1. wurtzite indium(III) nitride (space group P63mc), Sr_In: HSE06 (remark: an unsure finite-size correction; this method missed its lab check) acceptor ionization energy (0/1−) 0.35 eV, Ec − ε(0/1−) 0.33 eV
2. clean MgO(100) slab, ligand transfer O* + SiF4 → O-SiF3* + F*, which hands F to a top Mg atom (originally bonded to 5 O), simulation cell with a 1.41 nm² cross-section parallel to the surface: HSE06-D3(BJ)//r²SCAN+rVV10 (remark: not checked against measurements; a higher saddle may lie on the way; a lower path may exist; the saddle covers only a later part of the step; the saddle may be that of another motion) intrinsic activation energy (relative to the adsorbed reactant) 2.07 eV, saddle-point energy relative to the separated reactants 0.07 eV, maximum energy climb along the reaction path, from any state to a later one 2.07 eV